Simulation summary

| compound | space group | theory | E_f [eV/atom] | expt. |
|---|---|---|---|---|
| lithium antimonate (LiSbO3) | Pnna, orthorhombic | hybrid DFT (HSE06) | -1.7 | - |
| cesium niobium telluride CsNbTe3 | P63mc, hexagonal | r²SCAN+rVV10 | -0.8 | - |
| RaMn2As2 | I4/mmm | DFT (r2SCAN) | -0.9 | - |
| zinc-blende HgSe | F-43m | r²SCAN+rVV10 | -0.2 | formation enthalpy = -59.413 kJ/mol (sphalerite, 298 K) |
| ScFe3Si2 | P6/mmm | DFT (r2SCAN) | -0.5 | - |
| scandium tin telluride Sc2SnTe4 | C2/m, monoclinic | r²SCAN+rVV10 | -1.1 | - |
| B19 CdMg | - | r²SCAN+rVV10 | -0.1 | formation enthalpy = -16.3 kJ/mol for CdMg (B19) |
| intermetallic Li5Sn | P6/mmm, hexagonal | DFT (r2SCAN) | -0.3 | - |